Simulation summary

W (tungsten) by r²SCAN → density of states within about 0.2 eV of the Fermi level 0.386 states/eV per atom, mean Fermi velocity 8.707 10⁵ m/s
Ta₃VC₄ (space group Cmmm, No. 65) by GGA-PBEsol → density of states within about 0.2 eV of the Fermi level 0.365 states/eV per atom, shear modulus (Hill average) 228.1 GPa, Young's modulus (Hill average) 557.1 GPa, Poisson's ratio (Hill average) 0.221, longitudinal speed of sound in a polycrystal 7.076 km/s, transverse speed of sound in a polycrystal 4.233 km/s
rock-salt ScS (space group Fm-3m) by vdW-DF-C09 → density of states within about 0.2 eV of the Fermi level 0.503 states/eV per atom, mean Fermi velocity 7.579 10⁵ m/s
famatinite Cu₃SbS₄, external pressure of 4 GPa by GGA-PBEsol → density of states within about 0.2 eV of the Fermi level 0.214 states/eV per atom
B2 MgAg (space group Pm-3m, No. 221), (110) biaxial strain, ε_∥ = +2.4%, ε_⊥ = 0 by GGA-PBEsol → density of states within about 0.2 eV of the Fermi level 0.287 states/eV per atom, mean Fermi velocity 12.62 10⁵ m/s, Drude plasma energy (mean over directions) 8.378 eV, resistivity times mean free path, ρλ (mean over directions) 9.332 10⁻¹⁶ Ω m², mean in-plane stress, positive in tension 3.650 GPa
Nb₃Os (space group Pm-3n, No. 223), lattice parameters set to Mo₃Os values by WC → density of states within about 0.2 eV of the Fermi level 0.621 states/eV per atom
NbH₂ (niobium dihydride) (space group Fm-3m, No. 225), lattice parameters set to VH₂ values by revPBE → density of states within about 0.2 eV of the Fermi level 0.255 states/eV per atom, mean Fermi velocity 6.595 10⁵ m/s
rocksalt scandium antimonide by DFT-LDA → density of states within about 0.2 eV of the Fermi level 0.183 states/eV per atom, mean Fermi velocity 7.018 10⁵ m/s
hcp Y (space group P63/mmc) by r²SCAN → density of states within about 0.2 eV of the Fermi level 1.864 states/eV per atom
tetragonal diplatinum silicide, shear strain of +3.38% between the [100] and [001] directions by r²SCAN → density of states within about 0.2 eV of the Fermi level 0.237 states/eV per atom, mean Fermi velocity 11.07 10⁵ m/s, Drude plasma energy (mean over directions) 7.380 eV, resistivity times mean free path, ρλ (mean over directions) 10.94 10⁻¹⁶ Ω m², energy relative to the unstrained cell 3.611 meV/atom, shear stress 2.154 GPa
NbZr2CN2 (space group I4mm) by GGA-PBEsol → density of states within about 0.2 eV of the Fermi level 0.302 states/eV per atom, shear modulus (Hill average) 171.3 GPa, Young's modulus (Hill average) 425.2 GPa, elastic constant C11 484.6 GPa, elastic constant C12 237.1 GPa, elastic constant C13 106.6 GPa
Mo₃TiN₄ (space group Pm-3m, No. 221), lattice parameters set to Hf₃TiN₄ values by GGA-PBE (remark: doubtful) → density of states within about 0.2 eV of the Fermi level 0.870 states/eV per atom